formula	symmetry	functional	density of states within about 0.2 eV of the Fermi level [states/eV per atom]
tetragonal V8Rh	I4/mmm, tetragonal	LDA	1.150